We ran r²SCAN+U on YNi4Au3O12 in Im-3 and found that its position of the reflectivity dip is 660 nm and its dip reflectance is 14 %.
We ran r²SCAN on BaCu2GaSn in P4/nmm and found that its position of the reflectivity dip is 410 nm and its dip reflectance is 41 %.
When HfN (hafnium nitride) in P6_3/mmc is calculated with r²SCAN, the position of the reflectivity dip is 520 nm and the dip reflectance is 27 %.
When Sr2MgAg3As4 in P-4m2 is calculated with r²SCAN, the position of the reflectivity dip is 720 nm and the dip reflectance is 24 %.